DFT results

With r2SCAN, we obtain for LiNbCoAl (P-43m, no. 215) a mean atomic volume of 13.4 Å3/atom.

Calculations on FePt5 (C2/m, no. 12) with r2SCAN (remark: doubtful: it includes the strain energy of another functional's geometry) yield an enthalpy of formation of 0.16 eV atom⁻¹.

Calculations on TaCo3 (I4/mmm, no. 139) with PBEsol yield an enthalpy of formation of -0.18 eV atom⁻¹.

With PET-MAD-S 1.6 (machine-learned potential), we obtain for ScAg5 (C2/m, no. 12) (remark: without LO-TO splitting) a highest-frequency Γ mode without LO–TO splitting of 207 cm-1.